ordered Ti₂Mo₀.₅W₀.₅P₂ (space group P4/m)
functional: HSE06
theoretical bandgap: 0.00 eV

Sc₄GaC₂Bi (space group P-6m2)
functional: HISS
theoretical bandgap: 0.00 eV

ZnNi₃Ta₂ (space group P6₃/mmc)
functional: HSE06
theoretical bandgap: 0.00 eV

SrAl2S4 (space group Cccm)
functional: vdW-DF2
theoretical bandgap: 3.67 eV